p(2×1)-O/Mo(110) (0.5 ML, threefold hollow), surface Mo atom (bonded to O and 10 Mo, and to F of the adsorbate; 1.1 Å below the adsorbate-free surface's top heavy atom; one of 2 alike) beside adsorbed atomic F, adsorption density 0.89 nm⁻² by r²SCAN on r²SCAN+rVV10 geometries -> ground-state QTAIM charge of Mo 0.52 e, final-state Bader charge of Mo, including the core-hole charge 0.09 e, range (max − min) of Mo 3d5/2 shifts over like atoms in the initial-state approximation 0.12 eV